Simulation summary

Compound & Space group & Case & Functional & Remark & Result \\
\hline
MoP & P-6m2 & free-standing 1.75 nm thick (0001) film, 11 atomic layers, both faces Mo-terminated, with 5.5 O atoms/nm² adsorbed in an ordered layer on the top face & RPBE on rescaled r2SCAN geometries & this method missed its lab check on elements' work functions & WF (avg. of top and bottom faces) 4.27 eV \\
the reaction Ru(dmbd)(CO)3(g) + 3 H2(g) → Ru(s) + 2 C2H4(g) + 3 CO(g) + 2 CH4(g) & - & dmbd: 2,3-dimethylbutadiene & r2SCAN+rVV10//rev-vdW-DF2 & this method missed its lab check, putting depositions too far uphill & ΔE_elec of reaction 1.80 eV; Gibbs free energy of reaction at 200 °C and 1 bar partial pressure of each gas -0.46 eV; Gibbs free energy of reaction at 300 °C and 1 bar partial pressure of each gas -0.96 eV; Gibbs free energy of reaction at 400 °C and 1 bar partial pressure of each gas -1.44 eV \\
a single Pd adatom on W(211) & - & - & PBEsol & - & nearest-neighbor W distance at the saddle point of the minimum-barrier hop 2.61 Å; vertical distance above the clean surface's outermost atom at the saddle of the minimum-barrier hop 1.37 Å; net Bader charge at the saddle point of the lowest-energy hopping path -0.49 e; Hirshfeld spin moment (absolute value) of the diffusing adatom at the top of the lowest hopping barrier 0.00 Bohr magnetons \\
anion fragmentation (RuO2(OH)⁻ → RuO2 + OH⁻, gas phase) & - & - & ωB97M-V//ωB97X-D3(BJ) & not checked against measurements & E_diss at 0 K 4.23 eV \\
an extra Mo atom in amorphous Ni55W45 & - & relaxed from the largest voids, mean over sites & r2SCAN & this method missed its lab check; a learned potential made the glass; other atoms move most in some hops; single hops understate the barrier to diffusion & min Em (single hop) 2.23 eV \\
hexagonal InN & - & arsenic interstitial & HSE06 & a lower state may be missing; a further charge may be stable; this method missed its lab check & maximum stable charge state 3 e; lower limit of the stable charge states 0.00 e \\
gaseous ZnCl2(AsH3) & - & name: (arsine)dichlorozinc & ωB97X-D3(BJ) & - & Zn–Cl distance (center to ligand) 2.133 Å; r(Zn-As) 2.576 Å; smallest As–Zn–Cl valence angle 102 deg; largest ∠As–Zn–Cl 108 deg; Cl–Zn–Cl interatomic angle 150 deg \\
gas-phase dissociation IrCp⁺ → Ir⁺ + Cp & - & - & ωB97M-V//ωB97X-D3(BJ) & not checked against measurements; includes a large, rough spin-orbit shift; a ground state's spin is unsure & E_diss at 0 K 5.37 eV \\